{"formula": "β-Si3N4(0001) with 6.0 OH/nm² and 6.0 NH/nm²", "case": "reaction O-H* + Ru(tmm)(CO)3 → O-Ru(CO)3(tmm·H)* (Ru(tmm)(CO)3 = tricarbonyl(trimethylenemethane)ruthenium), 1.50 nm² slab cell, gas phase at 10 Pa", "xc": "transition-state theory on HSE06-D3(BJ)//r2SCAN+rVV10", "remark": "r2SCAN+rVV10 missed its lab check on sticking probabilities; a lower path may exist; the slab has a lower form", "Arrhenius activation energy at 250 °C, relative to the adsorbed state [eV]": 1.34, "log10[k(250 °C)/s⁻¹] for the adsorbed precursor state reacting": -0.3, "common logarithm of the rate coefficient for the reverse process (per second) at 250 °C": 1.6, "log₁₀ of the forward reaction rate per surface site (s⁻¹) at 250 °C, back reaction ignored": -8.4}
{"formula": "amorphous SiO2 with 4.1 OH per nm²", "case": "reaction [C11H19O2]* + RuO4 → [C11H19O2]O2RuO2* at a full inhibitor layer of 2,2,6,6-tetramethyl-3,5-heptanedione (enol) (bound by Hthd + OH* → C11H19O2* + H2O; 1.4 per nm²), 1.45 nm² cell, gas at 10 Pa", "xc": "transition-state theory on HSE06-D3(BJ)//r2SCAN+rVV10", "remark": "not checked against measurements; one patch of a glass that a learned potential made; the reference layer relaxed to a lower form; the slab has a lower form; with estimated vibrations", "Arrhenius activation energy at 250 °C, relative to the adsorbed state [eV]": 0.58, "log10[k(250 °C)/s⁻¹] for the adsorbed precursor state reacting": 6.1, "common logarithm of the rate coefficient for the reverse process (per second) at 250 °C": -7.0, "log₁₀ of the forward reaction rate per surface site (s⁻¹) at 250 °C, back reaction ignored": -1.6}
{"formula": "a-Al2O3 with a surface OH coverage of 7.2 per nm²", "case": "reaction O-H* + MoO2Cl2 → O-MoO2Cl* + HCl at a full inhibitor layer of pivalic acid (bound by tBuCOOH + OH* → C5H9O2* + H2O; 3.6 per nm²), less one molecule per cell,, 1.11 nm² slab cell, gas phase at 10 Pa", "xc": "transition-state theory on r2SCAN+rVV10", "remark": "not checked against measurements; from a constrained structure, not a true saddle; one patch of a glass that a learned potential made; the slab has a lower form; the true top may be higher; with estimated vibrations", "Arrhenius activation energy at 400 °C, relative to the adsorbed state [eV]": 1.04, "lg(A/s⁻¹) for the forward reaction of the adsorbed reactant, T = 400 °C": 13.2, "log10[k(400 °C)/s⁻¹] for the adsorbed precursor state reacting": 5.5, "log10 of the reactive sticking coefficient at 400 °C": -4.1}
{"formula": "clean Ru(0001)", "case": "reaction tBuCOOH → O2CtBu* + H* (by O-H scission; tBuCOOH = pivalic acid), 1.01 nm² slab cell, gas phase at 10 Pa", "xc": "transition-state theory on r2SCAN+rVV10", "remark": "this method missed its lab check on sticking probabilities", "Arrhenius activation energy at 250 °C, relative to the adsorbed state [eV]": 0.22, "lg(A/s⁻¹) for the forward reaction of the adsorbed reactant, T = 250 °C": 12.9, "log10[k(250 °C)/s⁻¹] for the adsorbed precursor state reacting": 10.8, "common logarithm of the rate coefficient for the reverse process (per second) at 250 °C": -0.7, "log10 of the reactive sticking coefficient at 250 °C": 0.0}
{"formula": "clean W(110)", "case": "reaction C4H10O3P* + H2O → BuPO3H2 + OH* at a full inhibitor layer of butylphosphonic acid (bound by BuPO3H2 → PC4H10O3* + ½ H2; 5.4 per nm²), 1.48 nm² slab cell, gas phase at 10 Pa", "xc": "transition-state theory on optB88-vdW//r2SCAN+rVV10", "remark": "r2SCAN+rVV10 missed its lab check on layers' densities and losses", "Arrhenius activation energy at 250 °C, relative to the adsorbed state [eV]": 1.06, "log10[k(250 °C)/s⁻¹] for the adsorbed precursor state reacting": 3.0, "log10 of the reactive sticking coefficient at 250 °C": -13.7}
{"formula": "pristine TiN(100)", "case": "reaction [C4H9S]* + RuO4 → [C4H9S]ORuO3* at a full inhibitor layer of butanethiol (bound by BuSH → C4H9S* + ½ H2; 5.6 per nm²), 1.78 nm² slab cell, gas phase at 10 Pa", "xc": "transition-state theory on r2SCAN+rVV10", "remark": "not checked against measurements; from a constrained structure, not a true saddle; the reference layer relaxed to a lower form; the top may be a constrained point on the way into the layer; with estimated vibrations", "Arrhenius activation energy at 250 °C, relative to the adsorbed state [eV]": 1.18, "lg(A/s⁻¹) for the forward reaction of the adsorbed reactant, T = 250 °C": 12.1, "log10[k(250 °C)/s⁻¹] for the adsorbed precursor state reacting": 0.6, "log10 of the reactive sticking coefficient at 250 °C": -10.0}
{"formula": "clean Cu(111)", "case": "reaction Hf(NMe2)4 → C8H23HfN4* + H* (by C-H scission; Hf(NMe2)4 = tetrakis(dimethylamido)hafnium) at a full inhibitor layer of acetic acid (bound by AcOH → C2H3O2* + ½ H2; 6.7 per nm²), 1.48 nm² slab cell, gas phase at 10 Pa", "xc": "transition-state theory on optB88-vdW//r2SCAN+rVV10", "remark": "not checked against measurements; the inhibitors move aside, over an unknown barrier; with estimated vibrations", "Arrhenius activation energy at 250 °C, relative to the adsorbed state [eV]": 1.26, "log10[k(250 °C)/s⁻¹] for the adsorbed precursor state reacting": -2.3, "common logarithm of the rate coefficient for the reverse process (per second) at 250 °C": 2.9, "log10 of the reactive sticking coefficient at 250 °C": -15.2}
{"formula": "amorphous HfO2 with 6.7 OH per nm²", "case": "reaction OH* + PhPO3H2 → C6H6O3P* + H2O (with further changes of bonds; PhPO3H2 = phenylphosphonic acid), 1.19 nm² cell, gas at 10 Pa", "xc": "transition-state theory on r2SCAN+rVV10", "remark": "this method missed its lab check on sticking probabilities; one patch of a glass that a learned potential made; with estimated vibrations", "Arrhenius activation energy at 250 °C, relative to the adsorbed state [eV]": 0.12, "lg(A/s⁻¹) for the forward reaction of the adsorbed reactant, T = 250 °C": 12.4, "log10[k(250 °C)/s⁻¹] for the adsorbed precursor state reacting": 11.2, "log10 of the reactive sticking coefficient at 250 °C": 0.0}
{"formula": "hydroxylated m-ZrO2(-111) with 4.5 × 10¹⁴ bridging OH/cm²", "case": "reaction O-H* + HfCl4 → O-HfCl3* + HCl at a full inhibitor layer of butanethiol (bound by BuSH + OH* → C4H9S* + H2O; 3.0 per nm²), 1.33 nm² slab cell, gas phase at 10 Pa", "xc": "transition-state theory on ωB97M-V//r2SCAN+rVV10", "remark": "not checked against measurements; from a constrained structure, not a true saddle; the products lie above the transition state; with estimated vibrations", "Arrhenius activation energy at 250 °C, relative to the adsorbed state [eV]": 1.28, "log10[k(250 °C)/s⁻¹] for the adsorbed precursor state reacting": 0.8, "log10 of the reactive sticking coefficient at 250 °C": 0.0}
{"formula": "bare Co(0001)", "case": "reaction Ru(tmm)(CO)3 → C7H5O3Ru* + H* (by C-H scission; Ru(tmm)(CO)3 = tricarbonyl(trimethylenemethane)ruthenium) at a full inhibitor layer of 3-hexyne (bound by hexyne → C6H9* + ½ H2; 3.4 per nm²), 1.47 nm² cell, gas at 10 Pa", "xc": "transition-state theory on r2SCAN+rVV10", "remark": "not checked against measurements; from a constrained structure, not a true saddle; the top may be a constrained point on the way into the layer; with estimated vibrations", "Arrhenius activation energy at 250 °C, relative to the adsorbed state [eV]": 2.28, "lg(A/s⁻¹) for the forward reaction of the adsorbed reactant, T = 250 °C": 11.3, "log10[k(250 °C)/s⁻¹] for the adsorbed precursor state reacting": -10.7, "common logarithm of the rate coefficient for the reverse process (per second) at 250 °C": 9.0, "log10 of the reactive sticking coefficient at 250 °C": -24.4}